DFT results

According to r2SCAN+rVV10, RbCuSe (space group #141) has a volume of 31.6 Å³/atom.
According to DD-RSH-CAM with spin-orbit coupling, KLiTe (space group #187) has a calculated band gap of 3.55 eV.
At the Slack's formula on r2SCAN's elastic constants level, LuPaO<sub>4</sub> (space group #123) shows a lattice thermal conductivity at 300 K by Slack's formula of 12.9 W/(m K).
At the DFT-PBE level, Ca<sub>2</sub>Cd<sub>3</sub> (space group #127) shows a calculated band gap of 0.00 eV.
According to DFT-PBE, LiZn<sub>6</sub>Al (space group #225) has a net magnetic moment of 0.00 μB/atom.
According to rev-vdW-DF2, at 0 K, by one route, Ca<sub>3</sub>SnGe<sub>2</sub>Te<sub>6</sub> (space group #6) has a spontaneous polarisation of 22.2 μC/cm².
According to optB86b-vdW, Mg2In2S5 (space group P-3m1) has a density of 3.61 g/cm³ and an energy above competing phases of 28 meV/atom.
According to DFT-r2SCAN, CsCl-type MgRh (space group #221) has a density of 7.16 g/cm³, a cohesive energy of 4.04 eV/atom and a states at Fermi level of 0.449 per eV per atom.
According to G0W0@r2SCAN, monoclinic lithium zinc vanadium oxide LiZnVO4 (space group P2_1) has a least direct gap by G0W0 from r2SCAN of 5.98 eV and an excess of the least direct gap over the band gap by G0W0 from r2SCAN of 0.11 eV.
At the r2SCAN with independent particles and HSE06's gap level, Rb2CdZnP2 (space group Pmm2) (gap: HSE06, wavelength: 589, thickness: 500) shows an electronic permittivity by independent particles of 7.24.
At the DFT-HSE06 level, NaCa<sub>2</sub>ReO<sub>6</sub> (space group #148) shows a calculated band gap of 3.73 eV.
At the DFT-PBE level, La<sub>3</sub>Ga (space group #63) shows a volume of 32.4 Å³/atom.
According to r2SCAN+rVV10, GaGeSe (space group R-3m) has a hole mass in the heaviest direction of 1.08 mₑ, a holes' distance to the next band at their edge of 0.13 eV, an electrons' least distance to the next band, among the states near their edge of 1.02 eV, a holes' least distance to the next band, among the states near their edge of 0.03 eV, a distance from the electrons' edge to the other spin's of 0.00 eV and a distance from the holes' edge to the other spin's of 0.00 eV.
According to r2SCAN+U, NaCuCo<sub>2</sub>O<sub>4</sub> (space group #164) has a formation energy of -1.29 eV/atom.
At the DFT-r2SCAN level, CaBeGe (space group #129) shows a net magnetic moment of 0.00 μB/atom.
At the r2SCAN, of the electrons alone, at long wavelengths level, Ta<sub>2</sub>B<sub>2</sub>O<sub>7</sub>(C<sub>2</sub>O<sub>4</sub>) (space group #8) shows a birefringence of 0.223 and a refractive index of 1.615.